Computed values

* NH2-functionalized reconstructed α-cristobalite SiO2(101) after adsorbing 0.6 HCl per square nanometre, 1.63 nm² cell: HSE06//r2SCAN+rVV10 (remark: the surface is metastable, as it has a lower form) surface-modification-induced change in vacuum level relative to the electrostatic potential at the slab center 1.02 eV
* Ge(111):H (one H per top Ge atom) after 7.2 nm⁻² of the H is displaced by Cl, 1.25 nm² cell: r2SCAN+rVV10 (remark: this method missed its lab check on level shifts) surface-modification-induced change in vacuum level relative to the electrostatic potential at the slab center 1.70 eV
* initially bare 4H-SiC(11-20), after adsorbing 14.9 F per nm², 1.07 nm² cell: HSE06//r2SCAN+rVV10 (remark: a rebuilt layer, which a real surface needn't reach; r2SCAN+rVV10 missed its lab check on level shifts) surface-modification-induced change in vacuum level relative to the electrostatic potential at the slab center 2.18 eV
* initially clean TiO2-terminated tetragonal SrTiO3(001) slab with 2.5 HF per square nanometre adsorbed, 1.21 nm² cell: HSE06//r2SCAN+rVV10 (remark: a rebuilt layer, which a real surface needn't reach) surface-modification-induced change in vacuum level relative to the electrostatic potential at the slab center 0.71 eV